Computed values

r2SCAN run on an O vacancy holding one H in amorphous InGaZnO4, charge +1, with H bonded to Zn at 1.57 Å, Zn at 1.82 Å, and 2.77 Å from the nearest O (remark: a learned potential made the glass; this method's wavenumbers just missed their lab check) finished: highest harmonic wavenumber of H = 1717 cm-1, H Bader charge = -0.36 e
r2SCAN run on interstitial hydrogen in amorphous indium gallium zinc oxide (In:Ga:Zn = 3:1:2), defect charge -1, H bridging In and Ga at 1.70 and 1.88 Å respectively, H to nearest O 2.11 Å (remark: a learned potential made the glass; this method's wavenumbers just missed their lab check) finished: highest harmonic wavenumber of H = 1933 cm-1, H Bader charge = -0.35 e